orthorhombic ZrO2 (zirconia) in Pbca, No. 61 | MACE-MPA-0 (machine-learned potential) | shear modulus (Hill average): 61.19 GPa | Young's modulus (Hill average): 162.9 GPa | Poisson's ratio (Hill average): 0.331 | longitudinal speed of sound in a polycrystal: 7.035 km/s | transverse speed of sound in a polycrystal: 3.533 km/s | elastic Debye temperature: 490.5 K [experimental value: ZrO2 (monoclinic, P21/c): shear modulus 96 GPa (polycrystal, 298 K); ZrO2 (phase not stated): Young's modulus 205 GPa (298 K, typical structural ceramic), Poisson's ratio 0.3 (engineering ceramic), longitudinal speed of sound 7020 m/s (ceramic, sample density 5.70 g/cm3), transverse speed of sound 3660 m/s, or 3.66 km/s (ceramic, sample density 5.70 g/cm3)]
BiMnCo2O6 in Cmcm | PBE+U | volume: 13.4 Å³/atom
ScGe2SbTe5 in P3m1, +0.5% biaxial strain in the (10-10) plane | rev-vdW-DF2 | hole mass (harmonic mean over directions): 0.140 m_e | energy relative to the unstrained cell: 0.330 meV/atom | mean in-plane stress, positive in tension: 0.386 GPa
cubic K3InF6 in Fm-3m, No. 225 | DFT-r2SCAN | hole mass (harmonic mean over directions): 2.104 m_e
BiSbSe3 in Cc | WC | formation energy: -0.26 eV/atom
tetragonal TlNaPb2I6 in P4/mmm, No. 123 | DFT-PBE | volume: 51.3 Å³/atom
orthorhombic PAsO4 in Pnma, No. 62 | MACE-MPA-0+D3(BJ) (machine-learned potential) (remark: without LO-TO splitting) | highest zone-center phonon: 1124 cm-1
hexagonal Mg2Pt in P6222, No. 180 | PET-OMat-S (machine-learned potential) | bulk modulus: 77 GPa
orthorhombic Zr2TiVC4 in Pmmm, No. 47, +2% uniaxial strain along [100] | SevenNet-l3i5 (machine-learned potential) | volume: 11.7 Å³/atom
trigonal ordered In0.5Ga0.5N in P3m1, No. 156, +2% biaxial strain in the (10-10) plane | DFT (LDA) | volume: 13.5 Å³/atom
tetragonal Sr2HfSnO6 in P4/m, No. 83, at 4 GPa | mBJ | calculated band gap: 5.13 eV
Pb4C3Ge in P-4m2 | DFT-r2SCAN | volume: 21.8 Å³/atom